{"compound": "D023 ZrAl3", "space_group": "I4/mmm", "method": "r2SCAN+rVV10", "work of adhesion to Al(001) (r2SCAN+rVV10) [J m⁻²]": 3.18, "ratio of work of adhesion to work of cohesion for the interface with Al(001) (DFT, r2SCAN+rVV10)": 1.30}
{"compound": "LaOBr", "space_group": "P4/nmm", "system": "partner: Al(001)", "method": "r2SCAN+rVV10", "work of adhesion to Al(001) (r2SCAN+rVV10) [J m⁻²]": 0.21}
{"compound": "YGa2", "space_group": "I41/amd", "system": "partner: Al(001)", "method": "r2SCAN+rVV10", "work of adhesion to Al(001) (r2SCAN+rVV10) [J m⁻²]": 1.87, "ratio of work of adhesion to work of cohesion for the interface with Al(001) (DFT, r2SCAN+rVV10)": 0.76, "γ_int with Al(001) (r²SCAN+rVV10) [J m⁻²]": 0.63}
{"compound": "LaSBr", "space_group": "Pnma", "system": "partner: Al(001)", "method": "r2SCAN+rVV10", "work of adhesion to Al(001) (r2SCAN+rVV10) [J m⁻²]": 0.29, "ratio of work of adhesion to work of cohesion for the interface with Al(001) (DFT, r2SCAN+rVV10)": 0.12, "γ_int with Al(001) (r²SCAN+rVV10) [J m⁻²]": 1.52}